MS-PBEl predicts that the titanium palladium silicide TiPdSi [P4/nmm] has a density of electronic states g(E) within roughly 0.2 eV on either side of the Fermi level of 0.762 states/eV per atom.
rMS-RPBEl gives the Cr-Re-Pt compound CrRePt6 [P4/mmm] a density of electronic states g(E) within roughly 0.2 eV on either side of the Fermi level of 0.854 states/eV per atom, a degree of spin polarisation around EF of 24.39 % and a largest local spin magnetic moment μ_spin of 3.393 μ_B.
r2SCAN gives the La-Pt-Ni-In compound LaPtNiIn2 [P4/nmm] (remark: doubtful) a density of electronic states g(E) within roughly 0.2 eV on either side of the Fermi level of 0.716 states/eV per atom.
HSE06 gives L12 UIr3 a density of electronic states g(E) within roughly 0.2 eV on either side of the Fermi level of 0.679 states/eV per atom, an average band velocity magnitude at EF of 3.670 10⁵ m/s, an isotropic shear modulus μ (Hill approximation) of 153.6 GPa, a VRH Young's modulus of 396.3 GPa, a C11 of 511.1 GPa and a C12 of 216.1 GPa.
MVS predicts that the rubidium lithium iridium chloride RbLiIrCl6 [P312] has a density of electronic states g(E) within roughly 0.2 eV on either side of the Fermi level of 0.660 states/eV per atom, a degree of spin polarisation around EF of -98.22 % and a largest local spin magnetic moment μ_spin of 0.565 μ_B.
r2SCAN-L predicts that D022 VAl3 has a density of electronic states g(E) within roughly 0.2 eV on either side of the Fermi level of 0.232 states/eV per atom and an average band velocity magnitude at EF of 1.985 10⁵ m/s.
r2SCAN predicts that the hafnium manganese arsenide HfMn2As2 [I4/mmm] (-0.5% (110) biaxial strain) has a density of electronic states g(E) within roughly 0.2 eV on either side of the Fermi level of 0.726 states/eV per atom, an elastic strain energy of 0.471 meV/atom and an average in-plane stress (σxx + σyy)/2 (tensile > 0) of -1.178 GPa.
GFN1-xTB (tight binding) gives InB3NP3 [Pm] (external pressure of 6 GPa) a density of electronic states g(E) within roughly 0.2 eV on either side of the Fermi level of 0.183 states/eV per atom.
WC predicts that ZrTaS2Te2 [P3m1] has a density of electronic states g(E) within roughly 0.2 eV on either side of the Fermi level of 0.599 states/eV per atom.
r2SCAN gives the gold nickel phosphide Au5NiP [P4/mmm] a density of electronic states g(E) within roughly 0.2 eV on either side of the Fermi level of 0.576 states/eV per atom, an isotropic shear modulus μ (Hill approximation) of 22.97 GPa, a VRH Young's modulus of 65.17 GPa, a C11 of 167.4 GPa, a C12 of 120.1 GPa and a C13 of 119.3 GPa.
optB88-vdW predicts that the W-Co-Ni-Rh compound W2Co2NiRh [C2] (-1.6% (001) biaxial strain) has a density of electronic states g(E) within roughly 0.2 eV on either side of the Fermi level of 1.012 states/eV per atom.
PBEsol+SOC predicts that the lithium calcium ruthenium oxide LiCa2RuO6 [I4/m] (uniaxial strain ε = +1.6% along [110]) has a density of electronic states g(E) within roughly 0.2 eV on either side of the Fermi level of 0.457 states/eV per atom, a largest local spin magnetic moment μ_spin of 0.434 μ_B and a largest orbital moment magnitude on any atom of 0.073 μ_B.